Simulation summary

one-shot HSE06 on r²SCAN+rVV10 orbitals and geometries gives a vacuum-separated ZrO2 (110) slab containing 6 cation planes and constructed from the tetragonal structure (space group P42/nmc) (Miller indices referred to a 3.6 × 3.6 × 5.2 Å cell, 1 HCl adsorbed per 26 Å² surface cell on each side) (remark: not checked against measurements; it may have no barrier to the lower form; sensitive to the arrangement of H; only metastable; the k-mesh can miss a band edge) an electron affinity from the bulk band edge for the surface with the higher vacuum level of 2.84 eV and a bulk-referenced electron affinity (lower-vacuum-level side) of 2.71 eV.
one-shot HSE06 on r²SCAN+rVV10 orbitals and geometries gives a free-standing (011) slab of monoclinic (P21/c) Hf0.5Zr0.5O2 with 8 cation layers (ordering: alternating Hf/Zr planes, added O (as peroxide): 3 per face per cell, cell area: 38 Å²) (remark: not checked against measurements; the k-mesh can miss a band edge) an electron affinity from the bulk band edge for the surface with the higher vacuum level of 3.76 eV and a bulk-referenced electron affinity (lower-vacuum-level side) of 2.97 eV.